HSE06 hybrid DFT predicts that Mn_Ga–Li_i in wurtzite GaN (charge +1, spin 2, about C1 symmetry, nucleus: Ga with 4 N at 1.89 to 2.01 Å and 1 Li at 2.33 Å, 3.4 Å from the atom with the most spin) (remark: the isotropic part lacks core polarization) has a ⁶⁹Ga isotropic hyperfine coupling of 17.4 MHz and a ⁶⁹Ga anisotropic hyperfine parameter b (A∥ = a + 2b) of 0.97 MHz.